{"formula": "Au2ZnSiSe2Te2", "sg": "C2, #5", "xc": "hybrid DFT (HSE06)", "atomic volume [A^3/atom]": 26.9}
{"formula": "NbTe4", "sg": "P4/mcc, #124", "case": "(100) plane strained biaxially by +1.5%, remaining dimensions unchanged", "xc": "MACE-MPA-0 (machine-learned potential)", "strain energy [meV atom⁻¹]": 3.979, "mean in-plane normal stress in the tension-positive convention [GPa]": 1.384}
{"formula": "Ni5InCu4Bi2", "sg": "Cm, #8", "case": "at the lattice parameters of Ni5AgCu4Bi2", "xc": "HISS", "calculated band-gap energy [eV]": 0.00}
{"formula": "C14 PuOs2", "case": "+0.75% shear deformation between [1-100] and [11-20]", "xc": "DFT (PBEsol)", "DOS near E_F (about ±0.4 eV) [states/eV per atom]": 2.175, "spin polarisation near the Fermi level [%]": 57.25, "maximum atom-resolved spin moment [μB]": 4.517, "strain energy [meV atom⁻¹]": 0.138, "shear component of the stress tensor [GPa]": 0.326}
{"formula": "W2MoTe6", "sg": "P-6m2, #187", "xc": "optPBE-vdW", "ΔH_f [eV atom⁻¹]": -0.10}
{"formula": "NbIr3", "sg": "P6_3/mmc, #194", "xc": "DFT (PBEsol)", "ΔH_f [eV atom⁻¹]": -0.63}
{"formula": "BaPdRhGe2", "sg": "F222, #22", "case": "I-4m2 configuration", "xc": "DFT (r2SCAN)", "DOS near E_F (about ±0.4 eV) [states/eV per atom]": 0.543}
{"formula": "NbCo2Sb", "sg": "Fm-3m, #225", "xc": "rMGGAC", "net magnetic moment μ [Bohr magnetons per atom]": 1.00}
{"formula": "Co2AuSn4", "sg": "R-3m, #166", "case": "at 2.5 gigapascals", "xc": "DFT (r2SCAN)", "DOS near E_F (about ±0.2 eV) [states/eV per atom]": 0.465}
{"formula": "Al4SnSiTe2", "sg": "I-4, #82", "case": "(001) plane strained biaxially by +2%", "xc": "hybrid DFT (HSE06)", "a-axis length [Å]": 6.199, "unit-cell edge length c [Å]": 12.00, "density [g/cm³]": 3.673, "mean nearest-neighbour (NN) spacing [Å]": 2.560, "distance from aluminum to the closest atom in its first coordination shell [Å]": 2.458, "d_max from Al to its first coordination shell [Å]": 2.793}
{"formula": "D022 VPt3", "sg": "I4/mmm", "case": "+1.5% biaxial strain in the (100) plane", "xc": "OFR2", "DOS near E_F (about ±0.2 eV) [states/eV per atom]": 0.835, "average band velocity magnitude at E_F [10⁵ m/s]": 3.594, "spin polarisation near the Fermi level [%]": 36.67, "maximum atom-resolved spin moment [μB]": 1.027, "observed": "unstrained VPt3 (phase not stated): ordered moment 1 μB (for V, 1.7 K, atomically ordered)"}
{"formula": "ordered Sn0.5Ge0.5", "sg": "C2/m, #12", "case": "(001) plane strained biaxially by +1.6%, remaining dimensions unchanged", "xc": "DFT (r2SCAN)", "calculated band-gap energy [eV]": 0.00}